First-principles data

Compound; Space group; System; Method; Remark; E_form [eV/atom]; measured
MnP-type PdSi; Pnma; -; DFT-PBE; -; -0.53; formation enthalpy = -57.8 kJ/mol, or -0.3 eV/atom
AgCo; P6̄m2; -; optB86b-vdW; -; 0.46; -
La₂K₂Sb₂O; Imm2; -; PBE+D3(BJ); doubtful: it includes the strain energy of another functional's geometry; -1.29; -
ScIn₃O₆; R3̄; R-3 order with 50% unlike pairs; DFT-PBE; doubtful: it includes the strain energy of another functional's geometry; -1.96; -
PbEuSiO₄; P2₁2₁2₁; -; PBE+U; -; -2.85; -
Cu₃Si₄O₁₂; Im3̄; -; WC; doubtful: it includes the strain energy of another functional's geometry; -1.77; -
stishovite (SiO₂); P4₂/mnm; -; DFT-PBEsol; -; -2.79; formation enthalpy = -874.4 kJ/mol, or -3.0207 eV/atom (stishovite, 298 K)
AlC₂N; P222₁; -; SevenNet-0 (machine-learned potential); -; 0.33; -
PtNiGeSi; Pm; -; MACE-MPA-0 (machine-learned potential); -; -0.48; -
AlTa₅C₆; Pmmm; -; r²SCAN+rVV10; doubtful: it includes the strain energy of another functional's geometry; -0.59; -
MoTaN; P4/nmm; -; DFT (LDA); doubtful: it includes the strain energy of another functional's geometry; -1.06; -
Ba2AlPSe6; P4/mmm; -; DFT-PBE; -; -0.88; -